Task: estimate the r2SCAN ΔSCF on r2SCAN+rVV10 geometries result for a surface Zr atom (bonded to 6 O, and to Cl of the adsorbate; 1.6 Å below the adsorbate-free surface's top heavy atom; one of 2 alike) beside the adsorbed product of the step O-H* + BCl3 → O-BCl2* + HCl on hydroxylated monoclinic ZrO2(-111), with 4.5 bridging OH per nm² (coverage 0.75 per nm²) (remark: its lab check passed, but had no case like this; its calibration, in a metal, may not carry over; the product may have lower forms; less sure for a transition metal in a compound).
Answer: core-level Zr 3d5/2 binding energy (from the vacuum level of the adsorbate-free surface, calibrated to one measured line) 186.18 eV